Within DD-PBE0 on HSE06 geometries, the complex formed by N incorporated on the O sublattice and interstitial F in baddeleyite-type hafnium oxide (charge -1, spin 1/2, on the O site with 3 Hf at a mean 2.08 Å, about C1 symmetry, nucleus: O with 3 Hf at 2.04 to 2.09 Å, 2.44 Å from the atom with the most spin) (remark: this charge is never the stable one) is found to have a ¹⁷O isotropic hyperfine coupling constant of -32.2 MHz, an anisotropic part b of the ¹⁷O hyperfine interaction (A∥ = a_iso + 2b) of -11.8 MHz, a nuclear quadrupole coupling constant of ¹⁷O of 0.77 MHz and a spin density integrated over the atom's Voronoi cell of 0.069 electrons.
Within r2SCAN on HSE06 geometries, the complex formed by interstitial F and interstitial O in 4H-silicon carbide (4H polytype, charge 0, spin 1/2, about Cs symmetry, nucleus: O with 1 C at 1.40 Å and 2 Si at 1.75 to 1.76 Å, part of the defect, 1.4 Å from the atom with the most spin) (remark: this charge is never the stable one; in a test radical the isotropic part was over 25% off the all-electron value) is found to have a ¹⁷O isotropic hyperfine coupling constant of -38.4 MHz and an anisotropic part b of the ¹⁷O hyperfine interaction (A∥ = a_iso + 2b) of -10.0 MHz.